BaSrTe2O6 in R-3, rhombohedral; r²SCAN; mean atomic volume 19.5 Å³/atom